Formula	Space group	System	Functional	Result
Ag₄Au₃Sr₂	Fmmm	-0.75% uniaxial deformation along [001]	optB88-vdW	density of electronic states g(E) within roughly 0.2 eV on either side of the Fermi level 0.339 states/eV per atom
InNSc₂Y	P4/mmm	-	mBEEF	E_form -1.17 eV/atom
Hf₂S₆V	R3̄	2 GPa	DFT-LDA	magnetic moment 0.11 μB per atom
Al₃Rh₂	P3̄m1	-	LAK	density of electronic states g(E) within roughly 0.2 eV on either side of the Fermi level 0.560 states/eV per atom; energy relative to the I4/mmm phase 72.24 meV/atom